Calculated properties

boron nitride (F-43m, no. 216), N on the B site (NB), charge +1, spin 1/2, about C3v symmetry, nucleus: B with 4 N at 1.55 to 1.57 Å, 2.8 Å from the atom with the most spin, mean of 3 alike by HSE06 hybrid DFT (remark: in a test radical the isotropic part was over 25% off the all-electron value) → boron-11 hyperfine tensor eigenvalue closest to zero -0.57 MHz, intermediate-magnitude principal value of the ¹¹B hyperfine tensor -0.80 MHz, largest-magnitude principal value of A(¹¹B) 1.77 MHz, core-polarization contribution to the ¹¹B isotropic hyperfine coupling constant 0.09 MHz